Computed values

## K2Pd3S4 [Fddd], at 300 K
DFT (r2SCAN) results
median phonon group velocity (heat-carrying modes, minimum-κ direction): 1.2 km s⁻¹
median lifetime of heat-carrying phonons along the direction of lowest thermal conductivity: 10 ps

## black dioptase (CuSiO3) [R-3]
PBEsol+U results
ε(0): 4

## orthorhombic KBaPS₄ [Pnma]
r²SCAN+rVV10 and r²SCAN results
frequency of the strongest IR mode: 557 cm^-1
maximum IR mode intensity: 461 km/mol
total IR intensity: 1721 km/mol
largest ωLO among the polar modes: 590 cm^-1

## monoclinic BiSbTe₃ [P2/m]
r²SCAN + SOC results
remark: The undoped crystal's own electrons and holes change the coefficient by 10 μV/K or more up to 10¹⁹ per cm³ at 300 K, up to 10²⁰ at 600 K and up to 10²⁰ at 900 K, and the second set's often at heavier doping and lower temperature too. Those values hang on the gap, and on giving electrons and holes the same relaxation time. r2SCAN usually makes a gap too narrow. HSE06 gives these bands a gap of 0.12 eV
intrinsic Seebeck coefficient along the least conductive principal axis at room temperature: 286 μV/K
intrinsic Seebeck coefficient along the least conductive principal axis at 600 K: 227 μV/K
intrinsic Seebeck coefficient along the least conductive principal axis at 900 K: 182 μV/K